{"formula": "Ba₂NiF₆(10-10)", "sg": "P-3m1", "case": "9.9 Å thin film", "xc": "DFT (PBEsol)", "valence band maximum below the vacuum level [eV]": 3.6}
{"formula": "NaCoF3", "sg": "Cmcm", "case": "(110) surface, 11.4 Å film", "xc": "r²SCAN+rVV10", "valence band maximum below the vacuum level [eV]": 5.1}
{"formula": "GaAl4N2As3", "sg": "R3m", "case": "(11-20) surface, 7.3 Å film", "xc": "r2SCAN meta-GGA", "remark": "doubtful: the cells may differ in a second way, such as a distortion that only some of them made, so their differences needn't come from the stated change", "valence band maximum below the vacuum level [eV]": 5.3}
{"formula": "YCuSTe", "sg": "P21/c", "case": "(010) surface, 3.7 Å film", "xc": "r2SCAN meta-GGA", "valence band maximum below the vacuum level [eV]": 4.5}
{"formula": "ordered Cd₀.₆Zn₀.₄Se₀.₄Te₀.₆(11-20)", "sg": "R3m", "case": "8.7 Å thin film", "xc": "r2SCAN meta-GGA", "valence band maximum below the vacuum level [eV]": 5.7}
{"formula": "ordered AlP₀.₂₅As₀.₂₅Sb₀.₅(010)", "sg": "Cm", "case": "4.1 Å thin film", "xc": "r2SCAN meta-GGA", "valence band maximum below the vacuum level [eV]": 5.7}
{"formula": "ordered Sr₀.₇₅Ca₀.₂₅S(110)", "sg": "P4/mmm", "case": "14.7 Å thin film", "xc": "HISS", "valence band maximum below the vacuum level [eV]": 5.5}
{"formula": "Ba3Zn2P4", "sg": "C2/m", "case": "(010) surface, 6.5 Å film", "xc": "HSE03", "remark": "doubtful: the cells may differ in a second way, such as a distortion that only some of them made, so their differences needn't come from the stated change", "valence band maximum below the vacuum level [eV]": 2.9}